DFT-PBE run on AlInN2 [#187] finished: harmonic average of the effective mass of holes over crystal directions = 0.606 m₀
HSEsol run on VZr11O24 [#25] finished: calculated bandgap energy = 2.9 eV
SCAN run on AgCo [#43] finished: total magnetic moment per atom = 1.0 μB per atom
DFT-PBEsol run on PtVGeSi [Pm], +3% biaxial strain in the (001) plane finished: lattice parameter a = 5.885 Å, lattice parameter b = 3.358 Å, lattice constant c = 6.216 Å, mass density = 9.374 g/cm^3, avg. NN distance rNN = 2.485 Å, minimum first-shell distance around Pt = 2.400 Å
DFT-PBE run on Sn6SSe5 [C2/m] finished: mass density = 5.774 g/cm^3, avg. NN distance rNN = 2.977 Å, lattice parameter a = 7.374 Å, lattice parameter b = 12.78 Å, lattice constant c = 7.377 Å, angle β between the conventional lattice vectors a and c = 109.5 deg
LAK run on PbHgO3 [#155], -2% biaxial strain in the (0001) plane (remark: doubtful) finished: DOS near EF (about ±0.2 eV) = 0.086 states/eV per atom
PET-OMAD-S (machine-learned potential) run on epsilon-iron, +3% uniaxial strain along [11-20] finished: lowest ω_opt(Γ) (< 0 if imaginary) = 249.4 cm⁻¹
RPBE+U run on TiNiPr2O6 [#225], at 4 GPa finished: calculated bandgap energy = 0.0 eV
SCAN run on SnSiC2 [P63mc], -1% uniaxial strain along [0001] (remark: doubtful: it includes the strain energy of another functional's geometry) finished: E_strained − E_unstrained = -0.617 meV/atom
DFT-PBE run on SbB5N6 [#187] finished: DOS near EF (about ±0.4 eV) = 0.146 states/eV per atom
mBJ run on tetragonal PbTiO3 [P4mm], +2% biaxial strain in the (110) plane (remark: doubtful) finished: me* = 1.13 m₀
DFT-r2SCAN run on BiSb3Se6, freestanding sheet finished: electron affinity = 4.8 eV